PET-MAD (a learned potential) predicts that the Σ5(310) boundary of molybdenum with its compressed atomic site left vacant in a cell enlarged by a factor of 3 has an energy of segregation per defect of -0.0797 eV, a grain boundary formation energy of 2.52 J/m2 and an excess volume per unit grain boundary area of 0.419 Å.
r2SCAN (CP2K, on a learned potential's structure) gives a vacancy-containing (10-13) GB in Ru (tight site vacant) a specific grain boundary resistance of 0.5734 fΩ m².
PET-MAD (a learned potential) gives the O–Si⁴⁺–O migration pathway of nitrogen around site 2 at the interface between Si(111) and SiO2 (model A, Si–O–Si angles of 117° and 120°) a ΔE of the hop of -0.0806 eV and an activation barrier E_a for the diffusion jump of 2.12 eV.
r2SCAN (CP2K, on a learned potential's structure) gives a Σ5(210) grain boundary in Rh with O in hole 1 a specific grain boundary resistance of 0.7711 fΩ m².
LDA (Quantum ESPRESSO, on a learned potential's structure) gives a (10-12) grain boundary in Ru with C at interstitial site 2, in a 2-fold supercell an energy of segregation per defect of -0.876 eV.
LDA (Quantum ESPRESSO, on a learned potential's structure) predicts that a Σ5(210) grain boundary in Cu with O at interstitial site 1 (2-fold supercell) has an energy of segregation per defect of -1.31 eV and a grain boundary formation energy of 0.369 J/m2.
PET-MAD (a learned potential) gives the Si³⁺–Si³⁺–O jump of As in model B of the SiO2/Si(001) interface (entry 2, 2.26 Å Si–Si bond, 125° Si–O–Si angle) a ΔE of the hop of -0.0341 eV and an activation barrier E_a for the diffusion jump of 0.16 eV.
PET-MAD (a learned potential) predicts that C migration along O-Si⁴⁺-O at the Si(110)/SiO2 interface under +4.0% strain (model A, around site 8, Si-O-Si angles 129° and 153°) has a ΔE of the hop of -0.545 eV and an activation barrier E_a for the diffusion jump of 1.79 eV.
the mean of r2SCAN and BEEF-vdW predicts that O2 on 1/4 ML O/Rh(111) has a dissociation barrier of O2 of 0.00 eV, an adsorption energy of dissociatively adsorbed O2 of -2.80 eV and a surface work function (WF) before interaction with the incident O2 of 5.85 eV.
r2SCAN meta-GGA predicts that Si0.5Ge0.5 contacted by amorphous Ti0.50(Si,Ge)0.50 (wide sample 3) with S in place of Ge at site 8 of plane 5 (neighboring atoms: 1 Ge, 3 Si) has a ΔV on dopant incorporation of 2.62 Å3, a remaining energy difference once the dopant is removed of 0.00054 eV and a magnitude of the residual volume change after removing the dopant of 0.17 Å3.
r2SCAN (our DFT code) predicts that O/Tc(0001) has an O adsorption energy at 1/4 ML coverage of -3.75 eV, a differential O adsorption energy from 1/4 to 1/2 ML of -3.59 eV, an adsorption-induced work-function shift ΔΦ at θ = 1/4 ML of 0.20 eV and a ν_⊥(O) at 1/4 ML of 524 cm⁻¹.
MP2 (Psi4) gives the loss of CH2O from (H3C)3Si–OCH2F a reaction barrier of 1.605 eV and an energy change of the reaction of -0.007 eV.
PET-MAD (a learned potential) gives the He jump via O-Si⁴⁺-O (Si(001)/SiO2 interface, model B, around site 15, ∠Si-O-Si 143°/135°, ε = -1.5%, q = +1) a formation energy ΔE_f w.r.t. the atom in c-Si and a host carrying the same net charge of -1.17 eV and a ΔE of the hop of -0.0114 eV.
a tunnelling model on r2SCAN (VASP, relaxed, force limit: 0.015, k points: 4, spin orbit: False) gives Sb for Si in plane 4 (site 1, with 1 Ge and 3 Si as neighbours) at a contact of amorphous Ti0.33(Si,Ge)0.67 on Si0.5Ge0.5, sample 4 a common logarithm of the specific contact resistance ρ_c in Ω·cm² of -9.48.
PET-OMATPES (a learned potential) gives the second variant of the Σ17(530) grain boundary in cobalt with sulfur occupying interstice 1 and boron occupying interstice 2 an energy of segregation per defect of -2.31 eV, a grain boundary formation energy of -0.569 J/m2 and an excess volume per unit grain boundary area of 0.530 Å.
PET-MAD (a learned potential) predicts that O on the Au(111)-supported W monolayer with an interlayer of Pt has an O adsorption energy at 1/4 ML coverage of -5.76 eV, a differential O adsorption energy from 1/4 to 1/2 ML of -5.85 eV, an incremental adsorption energy of O from 1/2 to 1 ML coverage of -4.94 eV and a ν_⊥(O) at 1/4 ML of 490 cm⁻¹.
PET-MAD (a learned potential) predicts that O on the Ta(110)-supported Pt monolayer with an interlayer of Ir has an O adsorption energy at 1/4 ML coverage of -2.34 eV, a differential O adsorption energy from 1/4 to 1/2 ML of -1.78 eV, an incremental adsorption energy of O from 1/2 to 1 ML coverage of -1.06 eV and a ν_⊥(O) at 1/4 ML of 392 cm⁻¹.
PET-MAD (a learned potential) predicts that a (20-23) GB in Ru with interstitial C at site 2 and S substituting for Ru at the compressed site has an energy of segregation per defect of -0.658 eV and an excess volume per unit grain boundary area of 0.656 Å.
PET-MAD (a learned potential, unrelaxed) gives Si0.5Ge0.5 contacted by amorphous Ti0.50(Si,Ge)0.50 (sample 11) with As in place of Ge at site 4 of plane 2 (neighboring atoms: 1 Ge, 3 Si) an energy of segregation from the bulk of -0.209 eV.
r2SCAN (VASP, relaxed) gives sample 1 of Si0.5Ge0.5 contacted by amorphous Ti0.62(Si,Ge)0.38 with the Si atom at site 1 of plane 3 (adjacent to 2 Ge and 2 Si) replaced by B an energy of segregation from the bulk of -0.093 eV, an electron barrier height shift of 0.444 eV and a ΔV on dopant incorporation of -12.0 Å3.
PET-MAD (a learned potential) predicts that a Σ5(210) grain boundary in Cu with S for its roomy atom, in a 2-fold cell has an energy of segregation per defect of -0.904 eV and an excess volume per unit grain boundary area of 0.807 Å.
r2SCAN (our DFT code, on a learned potential's structure, mesh ang: 48) predicts that the Σ5(210) tilt GB of Cu has a grain boundary formation energy of 0.999 J/m2.
the mean of r2SCAN and BEEF-vdW gives atomic oxygen on the Rh monolayer supported on Ir/Ag(111) at a strain of +2% an O adsorption energy at 1/4 ML coverage of -2.49 eV, a differential O adsorption energy from 1/4 to 1/2 ML of -1.97 eV, an incremental adsorption energy of O from 1/2 to 1 ML coverage of -1.57 eV, a ν_⊥(O) at 1/4 ML of 368 cm⁻¹ and an energy cost of switching the first and second atomic layers with O on the surface of -0.15 eV atom⁻¹.
HSE06 (VASP, on a learned potential's structure) gives O hopping along Si³⁺-CH2(for O)-Si⁴⁺ at a Si(001)/SiO2 interface, model A (across 1: Si-O-Si 118°) a ΔE_f referenced to the same atom in the Si crystal of 1.35 eV and an activation barrier E_a for the diffusion jump of 1.27 eV.